Task: estimate the DFT (r2SCAN) result for NiRhB (111) (C2/m, no. 12) (spin-restricted).
Answer: work function φ 5.2 eV